{"formula": "LiHg3Ga3Bi", "sg": "P4mm", "xc": "WC", "average volume per atom [Å³ per atom]": 21}